First-principles data

We ran hybrid DFT (HSE06) on a neutral Co-on-Hf antisite (Co_Hf) in CoZrHfSi2 in C2/m, monoclinic (30-atom cell, from the pure elements) (remark: doubtful: it includes the strain energy of another functional's geometry) and found that its defect formation energy is 0.56 eV.
We ran DFT-PBEsol on a (311)-oriented Mn3Ge surface in Pm-3m, cubic (4.3 Å film) (remark: doubtful) and found that its mean nearest-neighbor separation is 2.344 Å, its film thickness t from the outermost nuclear positions is 3.459 Å and its shortest interatomic distance d_min is 2.222 Å.